HfTiS2Se2 (Pm), neutral S vacancy (next to 2 Hf and 1 Ti), 24-atom cell, from the pure elements
functional: MACE-MPA-0 (machine-learned potential)
remark: doubtful: it includes the strain energy of another functional's geometry
formation energy E_f: 2.6 eV

tetragonal ReNCl₄ (I4, No. 79), neutral Re monovacancy, 24-site supercell, all Δμ = 0 relative to the elemental phases
functional: MACE-MPA-0 (machine-learned potential)
remark: doubtful: it includes the strain energy of another functional's geometry
formation energy E_f: 5.3 eV